{"formula": "Ta2P3Se8", "sg": "Pbam", "xc": "DFT-HSE06", "calculated band gap with spin-orbit coupling [eV]": 0.00}
{"formula": "Au12Zn6In", "sg": "R-3", "xc": "DFT-r2SCAN", "calculated band gap with spin-orbit coupling [eV]": 0.00}
{"formula": "Y5AgTe4", "sg": "I4/m", "xc": "DFT-HSE06", "calculated band gap with spin-orbit coupling [eV]": 0.00}
{"formula": "Ba2AgAu4Sb3", "sg": "P-4m2", "xc": "DFT-HSE06", "calculated band gap with spin-orbit coupling [eV]": 0.00}
{"formula": "KBa4Ti5O14F", "sg": "P4/mmm", "xc": "DFT-HSE06", "calculated band gap with spin-orbit coupling [eV]": 2.56}
{"formula": "URuGa5", "sg": "P4/mmm", "xc": "DFT-r2SCAN", "calculated band gap with spin-orbit coupling [eV]": 0.00}
{"formula": "NiIr3Ge4", "sg": "Pm", "xc": "DFT-r2SCAN", "calculated band gap with spin-orbit coupling [eV]": 0.00}
{"formula": "Hf4IrCu", "sg": "P4/mmm", "xc": "DFT-r2SCAN", "calculated band gap with spin-orbit coupling [eV]": 0.00}